When the reaction HfCp(OMe)3 → Hf(OMe)3* + C5H5* (HfCp(OMe)3 = (cyclopentadienyl)trimethoxohafnium) at a full inhibitor layer of butanethiol (bound by BuSH → C4H9S* + ½ H2; 6.1 per nm²) on bare (111) face of copper (1.48 nm² supercell, gas pressure 10 Pa) is calculated with transition-state theory on optB88-vdW//r2SCAN+rVV10 (remark: not checked against measurements; a structure isn't fully relaxed; a surface atom is drawn up, over an unknown barrier; from a constrained structure, not a true saddle; its electronic state is in doubt; the final products' energy is unknown; with estimated vibrations), the log10 of net reaction events per site per second at 150 °C, disregarding competing reactions is -43.8, the log10 of net reaction events per site per second at 250 °C, disregarding competing reactions is -36.1 and the log10 of net reaction events per site per second at 350 °C, disregarding competing reactions is -30.9. When the reaction F* + HfCp(NMe2)3 → NMe2* + Hf(C5H5)F(NMe2)2 (HfCp(NMe2)3 = (cyclopentadienyl)tris(dimethylamido)hafnium) on amorphous HfO2 with 6.7 F per nm² (1.19 nm² cell) is calculated with HSE06-D3(BJ)//r2SCAN+rVV10 (remark: r2SCAN+rVV10 missed its lab check on barriers; one patch of a glass that a learned potential made; the saddle may be that of another motion; the slab has a lower form), the activation energy from the adsorbed state is 1.12 eV and the transition-state level, with the zero of energy at the separated reactants is -1.32 eV. When the reaction Ru(EtCp)2 → C14H17Ru* + H* (by C-H scission; Ru(EtCp)2 = bis(ethylcyclopentadienyl)ruthenium) at a full inhibitor layer of acetone (bound by acetone → C3H5O* + ½ H2; 4.4 per nm²), less one molecule per cell, on bare (0001) face of ruthenium (1.57 nm² supercell, gas pressure 10 Pa) is calculated with transition-state theory on r2SCAN+rVV10 (remark: not checked against measurements; an unconfirmed saddle; assumes that the H is carried off; the inhibitors move aside, over an unknown barrier; with estimated vibrations), the log10 of net reaction events per site per second at 150 °C, disregarding competing reactions is 3.9, the log10 of net reaction events per site per second at 250 °C, disregarding competing reactions is 3.1 and the log10 of net reaction events per site per second at 350 °C, disregarding competing reactions is 2.4. When bis(ethylbenzene)molybdenum adsorbed on Si-H-terminated α-cristobalite SiO2(101) (4.9 groups/nm²) (1.63 nm² supercell, gas pressure 10 Pa) is calculated with transition-state theory on rev-vdW-DF2//r2SCAN+rVV10 (remark: not checked against measurements), the log10(equilibrium coverage) of the molecularly adsorbed species at 250 °C, as a fraction of sites and with reactions neglected is -9.8. When tetrakis(dimethylamido)hafnium adsorbed on a full inhibitor layer of (dimethylamino)trimethylsilane (bound by SiMe3(NMe2) + H* → SiC3H9* + C2H7N; 3.3 per nm²) on Si0.5Ge0.5(100) with Si-OH and Ge-H on every dimer, zigzagging between the two sides of the row (1.22 nm² supercell, gas pressure 10 Pa) is calculated with transition-state theory on ωB97M-V//r2SCAN+rVV10 (remark: not checked against measurements; one random arrangement of the alloy; with estimated vibrations), the log10(equilibrium coverage) of the molecularly adsorbed species at 250 °C, as a fraction of sites and with reactions neglected is -9.3. We ran transition-state theory on rev-vdW-DF2//r2SCAN+rVV10 on the reaction Ru(cymene)(chd) → Ru(chd)* + cymene* (Ru(cymene)(chd) = (1,3-cyclohexadiene)(p-cymene)ruthenium) at a full inhibitor layer of acetic acid (bound by AcOH → C2H3O2* + ½ H2; 5.6 per nm²), less one molecule per cell, on TiN(100) (clean surface) (1.78 nm² supercell, gas pressure 10 Pa) (remark: not checked against measurements; from a constrained structure, not a true saddle; with estimated vibrations) and found that its log10(k/s⁻¹) from the adsorbed state at 250 °C is -37.9. We ran ωB97M-V//r2SCAN+rVV10 on the reaction Ru(dmbd)(CO)3 → Ru(dmbd)(CO)2* + CO (Ru(dmbd)(CO)3 = tricarbonyl(2,3-dimethylbutadiene)ruthenium) on amorphous Al2O3 surface with 7.2 F atoms per nm² (supercell area of 1.11 nm²) (remark: r2SCAN+rVV10 missed its lab check on barriers; one patch of a glass that a learned potential made; the slab has a lower form) and found that its activation energy from the adsorbed state is 1.37 eV and its transition-state level, with the zero of energy at the separated reactants is 0.19 eV. When the reaction Ru(EtCp)2 → Ru(EtCp)* + EtCp* (Ru(EtCp)2 = bis(ethylcyclopentadienyl)ruthenium) at a full inhibitor layer of butanethiol (bound by BuSH → C4H9S* + ½ H2; 6.1 per nm²), less one molecule per cell, on bare (110) face of tungsten (1.48 nm² supercell, gas pressure 10 Pa) is calculated with transition-state theory on rev-vdW-DF2//r2SCAN+rVV10 (remark: not checked against measurements; a structure isn't fully relaxed; from a constrained structure, not a true saddle; the final products' energy is unknown; the reference layer relaxed to a lower form; with estimated vibrations), the log10 of net reaction events per site per second at 150 °C, disregarding competing reactions is -54.1, the log10 of net reaction events per site per second at 250 °C, disregarding competing reactions is -44.1 and the log10 of net reaction events per site per second at 350 °C, disregarding competing reactions is -37.3. We ran transition-state theory on r2SCAN+rVV10 (no better than guessing on published processes) on the initial uptake of bis(tert-butylimido)bis(dimethylamido)molybdenum with no inhibitor on wurtzite CoO(0001) with 5.7 bridging OH per nm² (a model of cobalt's native oxide) versus amorphous SiO2 with 4.1 OH per nm² (precursor supplied at 10 Pa) (remark: this method missed its lab check on sticking probabilities; first steps on ideal surfaces, not a film's selectivity; one patch of a glass that a learned potential made; the slab has a lower form; this approach missed its lab check on selectivity; uptake on SiO2 may be too high) and found that its log₁₀(r(oxidised Co)/r(SiO2)), T = 150 °C is 0.0, its log₁₀(r(oxidised Co)/r(SiO2)), T = 250 °C is 0.0 and its log₁₀(r(oxidised Co)/r(SiO2)), T = 350 °C is 0.0. When the reaction Ru(EtCp)* + H2 → RuH(EtCp)* + H* (with that H on an atom that held the fragment) on amorphous WO3 with 4.1 OH per nm² (a model of tungsten's native oxide), carrying the product of O-H* + Ru(EtCp)(dmpd) → O-Ru(EtCp)* + Hdmpd (1.46 nm² cell, gas at 10 Pa) is calculated with transition-state theory on optB88-vdW//r2SCAN+rVV10 (remark: not checked against measurements; one patch of a glass that a learned potential made; the adsorbed and transition states count from slightly different forms of the surface; the precursor's own reaction is doubtful; the reference surface relaxed to a lower form), the log10(k/s⁻¹) from the adsorbed state at 250 °C is 1.5. We ran rev-vdW-DF2//r2SCAN+rVV10 on diethylzinc adsorbed on a full inhibitor layer of butanethiol (bound by BuSH → C4H9S* + ½ H2; 5.9 per nm²), less one molecule per cell, on bare Mo(110) (1.54 nm² cell) (remark: not checked against measurements) and found that its adsorption energy for molecular (undissociated) adsorption, negative if favourable is -0.35 eV. We ran transition-state theory on r2SCAN+rVV10 on the reaction Ge2H6 → GeH2(GeH3)* + H* (opening one of the surface's Si-Si bonds) on Si(110) surface with each topmost Si atom capped by one hydrogen atom (1.25 nm² supercell, gas pressure 10 Pa) (remark: this method missed its lab check on sticking probabilities; a higher saddle may lie on the way; other bonds change too) and found that its Arrhenius activation energy for reaction from the adsorbed state (250 °C) is 2.33 eV, its base-10 logarithm of the Arrhenius A factor for reaction from the adsorbed precursor state in s⁻¹ at 250 °C is 12.0, its log10(k/s⁻¹) from the adsorbed state at 250 °C is -10.4, its log10 of the back-reaction rate constant in s⁻¹ at 250 °C is -1.0 and its log10 of the forward rate per site in s⁻¹ at 250 °C, ignoring the reverse reaction is -20.3. We ran transition-state theory on HSE06-D3(BJ)//r2SCAN+rVV10 on the reaction Ru(acac)2(CO)2 → Ru(acac)2(CO)* + CO (Ru(acac)2(CO)2 = bis(acetylacetonato)dicarbonylruthenium) on hydroxylated monoclinic ZrO2(-111), with 4.5 bridging OH per nm² (1.33 nm² cell, gas at 10 Pa) (remark: r2SCAN+rVV10 missed its lab check on sticking probabilities; crowded by its periodic images; includes a rearrangement of the surface; the adsorbed molecule has a nearly broken bond; with estimated vibrations) and found that its log10 of net reaction events per site per second at 150 °C, disregarding competing reactions is -17.6, its log10 of net reaction events per site per second at 250 °C, disregarding competing reactions is -11.5, its log10 of net reaction events per site per second at 350 °C, disregarding competing reactions is -7.5 and its log10 of net reaction events per site per second at 450 °C, disregarding competing reactions is -6.3. We ran transition-state theory on rev-vdW-DF2//r2SCAN+rVV10 on the reaction N-H* + Ru(EtCp)(dmpd) → N-Ru(dmpd)* + EtCpH (Ru(EtCp)(dmpd) = (2,4-dimethylpentadienyl)(ethylcyclopentadienyl)ruthenium) at a full inhibitor layer of acetic acid (bound by AcOH + NH2* → C2H3O2* + NH3; 4.3 per nm²) on amorphous Si3N4 film surface with NH2 and NH site densities of 4.3 and 4.3 nm⁻², respectively (1.16 nm² supercell, gas pressure 10 Pa) (remark: not checked against measurements; a spectator ligand has slipped on or left its metal; its edge-sharing tetrahedra may be unusually reactive; one patch of a glass that a learned potential made; the slab has a lower form; with estimated vibrations) and found that its log10 of net reaction events per site per second at 150 °C, disregarding competing reactions is -34.7, its log10 of net reaction events per site per second at 250 °C, disregarding competing reactions is -28.4 and its log10 of net reaction events per site per second at 350 °C, disregarding competing reactions is -24.2. We ran HSE06-D3(BJ)//r2SCAN+rVV10 on the reaction [C6H6N]* + MoO2Cl2 → Cl* + [C6H6N]MoO2Cl at a full inhibitor layer of aniline (bound by aniline + OH* → C6H6N* + H2O; 3.3 per nm²), less one molecule per cell, on hydroxylated h-La2O3(0001) with 10.0 OH nm⁻² (supercell area of 1.20 nm²) (remark: not checked against measurements; the slab has a lower form; the surface has many forms, and lower ones may exist) and found that its reaction energy between isolated reactants and isolated products is -0.75 eV. When the reaction O-H* + Mo(NtBu)2(NMe2)2 → O-Mo(NtBu)(NHtBu)(NMe2)2* (Mo(NtBu)2(NMe2)2 = bis(tert-butylimido)bis(dimethylamido)molybdenum) on OH-terminated disordered RuO2 layer on Ru(0001) at 3.8 OH/nm², modelling native ruthenium oxide (supercell area of 1.57 nm²) is calculated with rev-vdW-DF2//r2SCAN+rVV10 (remark: not checked against measurements; its electronic state is in doubt; one patch of a glass that a learned potential made), the energy of the adsorbed products relative to the separated reactants is -2.24 eV.